[optB88-vdW//rev-vdW-DF2] the reaction NH2NH* → NHNH* + H* on Ru(0001) (remark: not checked against measurements): ΔE_rxn (species adsorbed separately) = 0.04 eV
[RPBE//r2SCAN+rVV10] Mo(110) (clean surface), reaction Ta(NtBu)(NMe2)3 → Ta(NMe2)3* + NtBu* (Ta(NtBu)(NMe2)3 = (tert-butylimido)tris(dimethylamido)tantalum), cell footprint 1.12 nm² (remark: not checked against measurements): adsorbed-product state energy with respect to the isolated reactants (with annealing of the surface) = -0.77 eV